Calculated properties

crystal  space group  case  functional  result
InSb  R-3m  on the lattice of AlSb  r²SCAN  density of states within about 0.2 eV of the Fermi level 0.467 states/eV per atom; mean Fermi velocity 14.85 10⁵ m/s
cubic intermetallic MoCo₂  Fd3̄m  ε_biax = +2.4% in the (001) plane, all other strains zero  PBEsol  density of states within about 0.2 eV of the Fermi level 1.597 states/eV per atom; spin polarisation near the Fermi level -34.15 %; largest spin moment on one atom 0.842 μB; mean in-plane stress, positive in tension 12.75 GPa
CsCl-type LaMg  -  -1% biaxial strain parallel to (110)  PBE  density of states within about 0.2 eV of the Fermi level 1.029 states/eV per atom; mean Fermi velocity 3.515 10⁵ m/s; energy relative to the unstrained cell 1.569 meV/atom; mean in-plane stress, positive in tension -0.825 GPa
hexagonal intermetallic Cu₃Sn  P6̄m2  -  r²SCAN  density of states within about 0.2 eV of the Fermi level 0.390 states/eV per atom; mean Fermi velocity 7.882 10⁵ m/s
monoclinic Hf₃ZrC₂N₂  Pm  under uniaxial strain of +1% in the [001] direction  revTPSS  density of states within about 0.2 eV of the Fermi level 0.247 states/eV per atom
rhombohedral Si₂C₃  R3m  at p = 3 GPa  LDA  density of states within about 0.2 eV of the Fermi level 0.154 states/eV per atom
tetragonal iridium platinum aluminum arsenide Ir₂Pt₂AlAs  P4mm  -  LAK  density of states within about 0.2 eV of the Fermi level 0.596 states/eV per atom
rock-salt zirconium(III) nitride  -  -  PBE  density of states within about 0.2 eV of the Fermi level 0.340 states/eV per atom; mean Fermi velocity 10.01 10⁵ m/s